r²SCAN predicts that Ga3 Ti5 (I4/mcm) has an enthalpy of formation of -0.46 eV atom⁻¹. r²SCAN predicts that a Bi1 Co5 Y12(101) slab (Immm) has a surface energy of 1.17 J/m2.